Cu (space group Fm-3m, #225), substitutional Ru-F pair (both on Cu sites), 108-site supercell, pair separation 2.26 Å, lattice-site separation 2.53 Å, 2 common host neighbors by r²SCAN → minimum F-Cu distance 2.27 angstrom, distance of the fluorine atom from its nominal lattice position 0.36 angstrom
low-density amorphous InGaZnO4 (4.75 g/cm³), In atom (bonded to 6 O; 2.76 Å from the defect) at interstitial H (charge -1; as a hydroxyl; nearest metals Ga at 2.4 Å, In at 2.5 Å, In at 2.6 Å, In at 2.8 Å and Ga at 3.0 Å) by r²SCAN (remark: not checked against measurements; a learned potential made the glass; it may ionize in a larger cell; metals trap two of the electrons, and in HSE06 such forms are almost never as stable as charge +1; without the cell's charged background, about 0.2 eV higher per unit of positive charge; with the core hole its sign may differ) → In 1s BE shift (initial state only) vs. mean In BE of the defect-free film -0.55 eV, initial-state chemical shift of the In 1s XPS binding energy from the same atom's defect-free value -0.48 eV
isolated neutral Y–Ta diatomic system, lowest electronic state found, relative to the separated-atom limit by scalar-relativistic PBE0 (remark: not checked against measurements) → E_int at R = 0.35 Å 9606.8 eV, E_int at R = 0.4 Å 6588.2 eV, E_int at R = 0.45 Å 4639.6 eV, E_int at R = 0.5 Å 3292.7 eV, E_int at R = 0.6 Å 1719.9 eV, E_int at R = 0.7 Å 974.3 eV
AlN (wurtzite, P6_3mc), (0001) film, -2% biaxial strain, single-domain by PBEsol (remark: not checked against measurements) → d33,eff of a clamped film along the film normal 3.00 pm/V
scission of chemisorbed NH3 into adsorbed NH2 and adsorbed H on CsCl-type RuSi(110) with Ru/Si termination by RPBE//rev-vdW-DF2 (remark: not checked against measurements) → reaction energy with each species adsorbed separately 0.60 eV
gaseous Fe(CO)4(CNMe), CNMe: methyl isocyanide by ωB97M-V//PBE0-D3(BJ) → electronic ground-state spin multiplicity 1
ordinary oxygen site in the vicinity of the interface of amorphous SiO2 on amorphous InGaZnO4, model #2, 1.7 Å into the amorphous SiO2 from interface 1, total charge +1, reaction: O-H → H on another O, sought towards the channel's middle by HISS (remark: one path at one site in one model; the start is hardly a minimum; not checked against measurements) → activation barrier in the forward direction 0.05 eV, energy change of the reaction (products minus reactants) -1.25 eV
dipolar dissociation (DD) channel e⁻ + MoO2Cl(OH) → Cl⁻ + [MoO2(OH)]⁺ + e⁻ (gas phase) by PBE0-D3(BJ)//ωB97X-D3(BJ) (remark: not checked against measurements) → minimum energy thermochemically required for the reaction at 0 K 9.74 eV
aqueous oxidation of the Si-Si bond of Si(SiH3)2(OH)-SiH3 (a cluster model of silicon) by peracetic acid with HF, microsolvated by 3 additional waters, 1 M etchant with its components preassociated, oxidation via a stepwise route by ωB97M-V/C-PCM//B3LYP-D4 (remark: this method missed its lab check) → Gibbs free energy barrier at 25 °C (largest rise from the reactants or any preceding minimum) 101.6 kJ mol⁻¹, log10(k_Eyring/s⁻¹) per bond at 25 °C with 1 mol/L pre-associated etchant -5.0
gas-phase dissociation HfCpH3⁻ → HfH3⁻ + Cp by ωB97M-V//ωB97X-D3(BJ) (remark: not checked against measurements; a ground state's spin is unsure) → dissociation energy at 0 K 4.89 eV
bare Si(100), with buckled dimers (p(2×2)), O atom (bonded to H and C) of intact adsorbed hexafluoroacetylacetone (enol), coverage 0.85 per nm² by r²SCAN+rVV10 → bonded O–H distance 0.97 angstrom, bonded O–C distance 1.44 angstrom, height along the surface normal, measured from the adsorbate-free slab's topmost heavy atom 1.8 angstrom
gaseous Sn(tBu)(NMe2), name: (tert-butyl)(dimethylamido)tin by ωB97M-V//ωB97X-D3(BJ) → cation relaxation energy (E_relaxed − E_neutral geometry) -0.43 eV, energy of the relaxed anion relative to the anion at the neutral geometry -0.20 eV
Σ7(321)[-111] symmetric tilt GB of CsCl-type NiAl with Al replacing Ni, with 3.26 solute atoms per square nanometre by LAK + Landauer transport (remark: the same calculation in r2SCAN missed its lab check on pure metals' clean boundaries; the solute changed the boundary's structure; may not be converged) → solute contribution to the specific grain boundary resistance -0.010 fΩ m², resistance-area product 0.780 fΩ m², mean electron reflection probability 44.9 %, area-normalised Landauer conductance, G/A 0.5752 ×10¹⁵ S/m²
aqueous conversion of [Zn(C6H4O2)(OH)(H2O)]⁻ (distorted tetrahedral, singlet, ligand bound by 2 phenolic O) to [Zn(C6H4O2)(OH)]⁻ (trigonal planar, singlet, ligand bound by 2 phenolic O), balanced by liquid water; ligand, in any protonation state: catecholate by PBE0-D3(BJ)/SMD//B3LYP-D4 with no outer waters (remark: not checked against measurements) → ΔG°(25 °C) 10.0 kJ mol⁻¹
Ir (space group Fm-3m, #225), uniaxial tension along [100] superimposed on a constant hydrostatic pressure of 4 GPa, other stress components relaxed, stress and strain relative to the hydrostatic state by r²SCAN (remark: past the first instability in r2SCAN) → enthalpy per atom at 27.5% tensile strain relative to zero strain 917.5 meV per atom, enthalpy per atom at 30% tensile strain relative to zero strain 1022.3 meV per atom, enthalpy per atom at 32.5% tensile strain relative to zero strain 1124.2 meV per atom
non-crystalline In–Ga–Zn oxide with [In]:[Ga]:[Zn] = 4:2:3, O atom (bonded to 1 In, 1 Ga and 2 Zn; 3.20 Å from the defect) at an O vacancy (charge 0; the missing O was bonded to 1 In, 1 Ga and 1 Zn; nearest metals Ga at 1.5 Å, In at 1.7 Å, Zn at 2.3 Å, In at 3.2 Å and Zn at 3.4 Å) by LAK on r²SCAN geometries (remark: such values missed their lab check; a learned potential made the glass) → C_Q(¹⁷O) 2.05 MHz
Ru (space group P63/mmc, #194), self-supporting film (orientation (0001), thickness 0.64 nm), 3-atomic-layer slab, ordered O adsorption on the top side at a coverage of 7.9 × 10¹⁴ atoms/cm², conduction along [1-100] at 300 K by RPBE on rescaled r²SCAN geometries (remark: not checked against measurements) → Sharvin conductance per width G_Sh/W at a Fermi-level offset of -0.2 eV 11.1 G₀/nm, Sharvin conductance per width G_Sh/W at a Fermi-level offset of -0.1 eV 11.2 G₀/nm, Sharvin conductance per width G_Sh/W at a Fermi-level offset of +0.1 eV 11.2 G₀/nm, Sharvin conductance per width G_Sh/W at a Fermi-level offset of +0.2 eV 10.2 G₀/nm
surface decomposition of SiBr3CH3* to SiBr2CH3* + Br* on the Si termination of TaSi2(10-12) by r²SCAN+rVV10//rev-vdW-DF2 (remark: not checked against measurements) → reaction energy with each species adsorbed separately -1.10 eV
amorphous Ga2O3, O atom (neighbours Ga at 1.84 Å (which has 5 O), Ga at 1.86 Å (4 O), Ga at 1.97 Å (6 O)), defect-free, quenched sample 3 by HSE06 ΔSCF on r²SCAN geometries (remark: not checked against measurements; a learned potential made the glass) → O 1s core-level binding energy shift relative to the O average in the defect-free film -0.66 eV
H-passivated Si(001)-(2×1) with rebonded SB step edges, reaction H* + H* → H2(g) (recombinative desorption) at the two atoms of the upper terrace's last dimer (Ge-H and Ge-H), A = 4.73 nm² per surface cell by transition-state theory on rev-vdW-DF2//r²SCAN+rVV10 (remark: r2SCAN+rVV10 missed its lab check on barriers) → log k (base 10, s⁻¹), 400 °C 1.0, log k (base 10, s⁻¹), 600 °C 3.9, log k (base 10, s⁻¹), 800 °C 5.8, log k (base 10, s⁻¹), 1000 °C 7.1
polar orthorhombic (Pca21) ZrO2 with Ce on 12.5% of the cation sites, (111) thin film under -2% epitaxial strain, equal biaxial, one Zr28Ce4O64 SQS supercell, single-domain, Cartesian 1 along the longest lattice vector of the polar cell, 3 along +P with fluorite as the zero of polarization by PBEsol (remark: not checked against measurements) → stiffness coefficient C44 74 GPa, stiffness coefficient C55 76 GPa, stiffness coefficient C66 111 GPa
initially bare Ni(111), after adsorbing 14.4 H per nm², removal of one surface atom as Ni(g), 0.62 nm² cell by rev-vdW-DF2//r²SCAN+rVV10 (remark: not checked against measurements; an upper bound; its electronic state is in doubt) → removal energy of the most easily removed site found, with surface species providing any ligands 5.90 eV
Sc-doped wurtzite GaN with Sc on 8.33% of cation sites, zero external stress, single Ga44Sc4N48 SQS cell, concerted ferroelectric switching via layered hexagonal geometry by r²SCAN (remark: the same calculation in r2SCAN+rVV10 missed its lab check; real films switch at far lower fields) → intrinsic coercive field for forward switching, from the steepest slope of the energy path 35.5 MV/cm, homogeneous-switching coercive field from the path's steepest slope, backward 35.6 MV/cm
Ti on the Al site at the (101)[010] symmetric tilt grain boundary in θ-CuAl2, solute at the most compressed Al site of the GB, 1 atom per 0.92 nm² by r²SCAN (remark: not checked against measurements; a lower structure of the clean boundary exists) → segregation energy from substitutional solution in the CuAl2 bulk (negative when the solute is bound) 0.49 eV